- hydroxylated wurtzite ZnO(0001), with 5.6 bridging OH per nm², surface Zn atom (bonded to 4 O; 1.3 Å below the adsorbate-free surface's top heavy atom; one of 2 alike) beside reacted iPrOH (split into C3H7O (on Zn) and H (on O)), coverage 0.92 per nm²: r2SCAN ΔSCF on r2SCAN+rVV10 geometries (remark: the slab has an unscreened polarization field; the slab's own field lowers the top's lines by roughly 0.2 eV against the substrate's; other products may be lower) core-level Zn 2p3/2 binding-energy shift (relative to the substrate's own line) 0.64 eV, initial-state part of the Zn 2p3/2 shift (relative to the substrate's own line) 0.44 eV